Computed values

Nb3WMo6 (space group #11) | PET-OMAD-S (machine-learned potential) | isotropic shear modulus μ (Hill approximation): 79.97 GPa | Young's modulus E in the Hill approximation: 214.8 GPa | polycrystalline Poisson's ratio ν (Hill average): 0.343 | polycrystalline P-wave velocity: 5.563 km/s | transverse sound velocity v_t of the polycrystalline aggregate: 2.719 km/s | Debye characteristic temperature from elastic data: 361.3 K
Nb4Fe2NiPtSn4 (space group I-4) | MACE-MPA-0 (machine-learned potential) | isotropic shear modulus μ (Hill approximation): 70.12 GPa | Young's modulus E in the Hill approximation: 185.7 GPa | maximum zone-centre vibrational frequency of the computational cell: 257.6 1/cm | energy relative to the composition-weighted average of Nb2FePtSn2 and Nb2FeNiSn2 in their I-42d forms: 0.513 meV/atom | polycrystalline Poisson's ratio ν (Hill average): 0.324 | polycrystalline P-wave velocity: 5.422 km/s
A15 niobium-germanium (space group #223) | PET-OMat-S (machine-learned potential) | isotropic shear modulus μ (Hill approximation): 62.75 GPa | Young's modulus E in the Hill approximation: 166.6 GPa | single-crystal elastic constant C11: 256.0 GPa | single-crystal elastic constant C12: 113.1 GPa | single-crystal elastic constant C44: 57.56 GPa | polycrystalline Poisson's ratio ν (Hill average): 0.327
MnNi5 (space group #189) | PET-OMat-S (machine-learned potential) | isotropic shear modulus μ (Hill approximation): 76.04 GPa | Young's modulus E in the Hill approximation: 184.6 GPa | single-crystal elastic constant C11: 223.7 GPa | single-crystal elastic constant C12: 75.45 GPa | single-crystal elastic constant C13: 28.71 GPa | single-crystal elastic constant C33: 255.0 GPa
LiCuGa2Se4 (space group #121) | PET-MAD-S 1.6 (machine-learned potential) | isotropic shear modulus μ (Hill approximation): 24.40 GPa | Young's modulus E in the Hill approximation: 63.27 GPa | single-crystal elastic constant C11: 71.81 GPa | single-crystal elastic constant C12: 44.17 GPa | single-crystal elastic constant C13: 40.11 GPa | single-crystal elastic constant C33: 73.93 GPa
Fe5Ni4Ir2Ga (space group #1) | PET-OMat-S (machine-learned potential) | isotropic shear modulus μ (Hill approximation): 71.50 GPa | Young's modulus E in the Hill approximation: 188.8 GPa | maximum zone-centre vibrational frequency of the computational cell: 270.6 1/cm | energy relative to the composition-weighted average of Fe5Ni6Ga and Fe5Ir6Ga in their C2/m forms: 0.796 meV/atom | polycrystalline Poisson's ratio ν (Hill average): 0.320 | polycrystalline P-wave velocity: 4.955 km/s
MgCdZn2Se4 (space group Cm) | PET-OMat-S (machine-learned potential) | isotropic shear modulus μ (Hill approximation): 20.88 GPa | Young's modulus E in the Hill approximation: 54.94 GPa | polycrystalline Poisson's ratio ν (Hill average): 0.316 | polycrystalline P-wave velocity: 4.074 km/s | transverse sound velocity v_t of the polycrystalline aggregate: 2.114 km/s | Debye characteristic temperature from elastic data: 238.0 K
AuCu5Sn6 (space group #162) | PET-OMat-S (machine-learned potential) | isotropic shear modulus μ (Hill approximation): 29.69 GPa | Young's modulus E in the Hill approximation: 77.99 GPa | single-crystal elastic constant C11: 104.8 GPa | single-crystal elastic constant C12: 51.09 GPa | single-crystal elastic constant C13: 51.09 GPa | single-crystal elastic constant C33: 110.8 GPa